Calculated properties

When the (111) surface of diamond-cubic Ge (Fd-3m) (13.3 Å film, hydrogen-capped) is calculated with DFT-LDA, the γ (relative to bulk and molecular H₂) is 0.168 J m-2. When the (100) facet of Ge1 Si1 (C2/m) (12.8 Å film, hydrogen-capped) is calculated with PET-OMat-S (machine-learned potential), the γ (relative to bulk and molecular H₂) is 0.143 J m-2. When the (111) facet of Si (12.6 Å film, hydrogen-capped) is calculated with SevenNet-0 (machine-learned potential), the γ (relative to bulk and molecular H₂) is -0.038 J m-2.